First-principles data

surface-fluorinated monoclinic HfO2(-111) (F areal density 18.3 nm⁻²), one impact of a neutral 25 eV Ar atom, angle of incidence 55° (normal = 0°), 1.61 Å from F 1.2 Å above the top and 1.79 Å from F 0.3 Å above the top, 0 K, depth below the topmost host atom, negative for positions above it by r2SCAN molecular dynamics (remark: one trajectory, not a mean) -> E_kin of the projectile at 36.9 fs 20.00 eV, E_kin of the projectile at 43.4 fs 17.08 eV, E_kin of the projectile at 53.5 fs 8.34 eV, E_kin of the projectile at 83.9 fs 2.47 eV, E_kin of the projectile at 113.8 fs 5.85 eV, E_kin of the projectile at 137.8 fs 6.10 eV
alpha-quartz SiO2 (space group P3221), Ga on Si's site next to interstitial Cu, in its lowest form at each charge by r²SCAN (remark: not checked against measurements) -> minimum principal component of the elastic dipole tensor for q = 0 (positive = expansive) 2.7 eV, middle principal value of the elastic dipole tensor Pij at q = 0 (positive = expands the crystal) 3.7 eV, maximum eigenvalue of the elastic dipole tensor Pij for q = 0 (positive = expansive) 7.4 eV
Co(CH2CHCH)(CO)3–H bond-breaking step Co(CH2CHCH2)(CO)3* → Co(CH2CHCH)(CO)3* + H* on Si-terminated CoSi2(111) with 2.7 N(CH3)2 nm⁻² preadsorbed, 1.49 nm² surface supercell by rev-vdW-DF2 (remark: this method missed its lab check on clean surfaces' barriers; it binds differently on the clean surface) -> coverage-induced shift of the transition-state energy from its clean-surface value, both relative to the gas phase 0.19 eV
Si on Hf's site near the interface of Hf0.5Zr0.5O2/SiO2 on Si(001), 0.8 Å into the amorphous SiO2 from interface 2, the first interface of SiO2 with Hf0.5Zr0.5O2, at a site bonded to 5 O by HSE (remark: one site in one model; one charge is only metastable; includes a wider rearrangement of the stack; not converged with the cell's size; this method missed its lab check) -> trap energy ET − EV for the 0/-2 transition, referenced to the Si valence band 1.66 eV, EC − Et (0/-2, Si) -0.54 eV, thermodynamic transition level ε(0/-2) relative to the valence band maximum of amorphous SiO2 5.20 eV, trap level (0/-2) below EC of a-SiO2 2.27 eV, thermodynamic transition level ε(0/-2) relative to the valence band maximum of amorphous Hf0.5Zr0.5O2 4.77 eV, trap level (0/-2) below EC of a-Hf0.5Zr0.5O2 0.54 eV
Rh(111) (clean), band of the C-C stretch of CH bonded to two C and Rh (mixed with the bend of CH bonded to two C and Rh; skeletal bend at CH bonded to two C and Rh; the 3rd highest in wavenumber of 3 such; one mode per cell) at the reacting site after the step RuCp2 → Ru(C5H5)* + C5H5*, 1.0 nm² supercell by rev-vdW-DF2 (remark: the product may have lower forms) -> mean length of the bonds involved in the stretch 1.478 Å
clean Ge(001)-2×1, reaction GeH3SiH3(g) → GeH2SiH3* + H* (dissociative adsorption) at the two atoms of one dimer (bare Ge and bare Ge), 2.56 nm² cell by transition-state theory on r2SCAN+rVV10 (remark: this method missed its lab check on barriers) -> log10 of the reaction rate per free site in s⁻¹ from the gas at 1 Torr and 300 °C 1.4, log10 of the reaction rate per free site in s⁻¹ from the gas at 1 Torr and 400 °C 1.4, log10 of the reaction rate per free site in s⁻¹ from the gas at 1 Torr and 500 °C 1.4, log₁₀ of the first-order rate constant for reaction from the adsorbed state, in s⁻¹, at 300 °C 7.7, log₁₀ of the first-order rate constant for reaction from the adsorbed state, in s⁻¹, at 400 °C 8.4, log₁₀ of the first-order rate constant for reaction from the adsorbed state, in s⁻¹, at 500 °C 8.9
the aqueous cleavage of the Si-Ge bond of Si(OH)-Ge at a corner of a ten-atom cage cut from silicon and capped with H, as on a (111) face, with Si elsewhere (a cluster model of SiGe) by HF, 3 further explicit waters, etchant at 1 mol/L, associative path by ωB97M-V/SMD//B3LYP-D4 (remark: this method missed its lab check; in ωB97M-V/SMD it lies below a neighboring minimum, so is no barrier from that side) -> Gibbs free energy of TS3 (H transfer) relative to the separated reactants at 25 °C 51.3 kJ mol⁻¹
F/Si(100) at a coverage of 13.5 atoms/nm² (starting from the clean p(2×2) buckled-dimer surface), one impact of a neutral 25 eV H atom, incident at 0° to the surface normal, trajectory 0.72 Å from F (height 1.0 Å above the top) and 1.81 Å from Si (depth 0.2 Å below the top), 0 K slab, snapshot at peak projectile force by RPBE on r2SCAN geometries (remark: not checked against measurements; one trajectory, not a mean) -> system potential energy measured from that of the unperturbed target and the free projectile 14.92 eV
selenium-doped SiGe (F-43m) with a dopant concentration of 3.7×10²⁰ atoms/cm³ (1.56% of the germanium replaced), ordered alloy, neutral dopants in a periodic supercell, undoped r2SCAN lattice parameters, without SOC by r²SCAN (remark: not checked against measurements; its carriers are neither clearly free nor bound; the conduction band edge is ill-defined) -> conduction band edge shift ΔEc on doping (lowest split level) -0.187 eV, spectral weight carried by the lowest level arising from the conduction-band-edge splitting 50 %, energy of the second-lowest split conduction-band-edge level in the doped crystal relative to the undoped edge 0.046 eV, spectral weight of the first excited sublevel of the split conduction band minimum (CBM) 25 %, 3rd-lowest CBM sublevel shift (doped minus undoped) 0.199 eV, weight of the third-lowest level split from the CBM 24 %
SiO2 on (1-100)-oriented SiC (4H polytype), C atom (bonded to 4 Si at 1.80 to 1.91 Å; 1.8 Å from the defect's centre; 0.3 Å into the 4H-SiC from the interface) at a Si dangling bond (backed by three C) (charge +1; 0.6 Å into the 4H-SiC from the interface) in a stack by HSE (remark: one small model of the interface) -> IAO partial charge on C in the ground state -1.11 e
hexagonal lanthanum(III) oxide, C substitutional on La, total magnetic moment 3 μB for q = +4 and 2 μB for q = +3, metastable configuration at q = +3 by HISS (remark: it has rearranged away from the named sites; the same atoms are lower as another defect; the spin is unsure; such values missed their lab check) -> ΔE_rel at q = +4, initial geometry q = +3 1.14 eV, HR factor, q = +4, starting at the q = +3 geometry 43, effective phonon energy ħΩ in charge state +4, along the +4/+3 configuration coordinate 22 meV, ΔE_rel at q = +3, initial geometry q = +4 1.25 eV, HR factor, q = +3, starting at the q = +4 geometry 43, effective phonon energy ħΩ in charge state +3, along the +4/+3 configuration coordinate 25 meV
gaseous MgH(vinyl), name: hydrido(vinyl)magnesium by binary-encounter-Bethe (BEB) theory on Hartree-Fock orbitals with an ωB97M-V threshold (remark: not checked against measurements) -> total cross section for ionization by electron impact at 10 eV 0.189 Å²
ordered Hf0.5Zr0.5O2 (space group Pc), C substitutional on O paired with a N substitutional on O, polar orthorhombic phase, Hf and Zr in alternate (001) planes, charge 0, spin 1/2, on the O site with 2 Hf and 2 Zr at a mean 2.19 Å and the O site with 2 Hf and 2 Zr at a mean 2.19 Å, about C1 symmetry, nucleus: N with 1 C at 1.43 Å, 2 Zr at 2.15 to 2.17 Å and 2 Hf at 2.41 to 2.56 Å, part of the defect, 1.43 Å from the atom with the most spin by HSE (remark: the sign means little, as η is near 1) -> ¹⁴N NQCC -2.55 MHz, electric field gradient asymmetry parameter 0.90
single Bi adatom on the Cu(110) surface by transition-state theory on RPBE with r2SCAN+rVV10's prefactor (remark: the same calculation in r2SCAN+rVV10 missed its lab check on barriers) -> k_hop,2 per path, second-easiest direction (T = 25 °C) 2.7e-08 s⁻¹, k_hop,2 per path, second-easiest direction (T = 100 °C) 0.00025 s⁻¹, k_hop,2 per path, second-easiest direction (T = 250 °C) 8.5 s⁻¹, k_hop,2 per path, second-easiest direction (T = 400 °C) 2700 s⁻¹
intact La–O bond near the amorphous La2O3/amorphous HfO2 interface, 0.9 Å into the amorphous HfO2 from interface 1, total charge 0, reaction: La-O + H2 → La-H + H-O by HISS (remark: one path at one site in one model; the H2 is bound to the site; not checked against measurements) -> energy barrier from the initial state to the transition state 0.47 eV, Ea,rev 0.42 eV, total-energy change from initial to final state 0.05 eV
amorphous gallium zinc oxide with an atomic Ga:Zn ratio of 1:2, Zn atom (bonded to 4 O; 3.38 Å from the defect) at interstitial H (charge -1; as a hydroxyl; nearest metals Zn at 2.2 Å, Zn at 2.4 Å, Zn at 2.5 Å, Zn at 2.6 Å and Zn at 2.7 Å) by LAK on r2SCAN geometries (remark: such values missed their lab check; a learned potential made the glass; metals trap two of the electrons, and in HSE06 such forms are almost never as stable as charge +1; includes a lasting rearrangement of the glass) -> C_Q(⁶⁷Zn) 28.8 MHz